When Y2Au4ZnGa3 (P-4m2) is calculated with DFT (PBEsol), the density of states within about 0.4 eV of the Fermi level is 0.483 states/eV per atom.
When a neutral missing N atom (v<sub>N</sub>) (site 2 of 3) in Ta<sub>2</sub>Nb<sub>3</sub>C<sub>2</sub>N<sub>3</sub> (P3m1) (40-atom supercell) is calculated with r2SCAN meta-GGA, the mean outward shift of the defect site's first shell of neighbours is 0.028 Å and the largest shift of a host atom is 0.029 Å.